First-principles data

r2SCAN+rVV10 run on initially bare Ge(100), with buckled dimers (p(2×2)), after adsorbing 4.7 HF per nm², 1.28 nm² cell (remark: a rebuilt layer, which a real surface needn't reach; from a provisional projection) finished: mean H-Ge ICOHP for added H bonded to 1 Ge = -6.21 eV, ICOBI_avg (H–Ge) for added H with 1 H–Ge bonds = 0.93
r2SCAN+rVV10 run on Si0.5Ge0.5(100)-(2×1) with one H per dimer atom, after taking up 3.3 HF per nm², 1.23 nm² cell (remark: a rebuilt layer, which a real surface needn't reach; from a provisional projection; one random arrangement of the alloy) finished: mean H-Ge ICOHP for added H bonded to 1 Ge = -6.01 eV, ICOBI_avg (H–Ge) for added H with 1 H–Ge bonds = 0.94